Task: estimate the r2SCAN meta-GGA result for Pb substituting for In (Pb_In) in Ti2NbIn (Fm-3m) (1/8 substitution).
Answer: density of states within about 0.4 eV of the Fermi level 0.882 states/eV per atom

Task: estimate the MVS result for Fe substituting for Ga (Fe_Ga) in chromium gallium carbide MAX phase (P63/mmc) (1/8 substitution).
Answer: density of states within about 0.4 eV of the Fermi level 0.726 states/eV per atom, spin polarisation near the Fermi level 25.09 %, net spin moment of the cell 14.93 μB and largest spin moment on one atom 3.102 μB

Task: estimate the r2SCAN meta-GGA result for FePdAl2 (P4/mmm).
Answer: density of states within about 0.4 eV of the Fermi level 0.299 states/eV per atom

Task: estimate the TM result for Fe (iron) (Fm-3m) (remark: doubtful).
Answer: density of states within about 0.4 eV of the Fermi level 1.641 states/eV per atom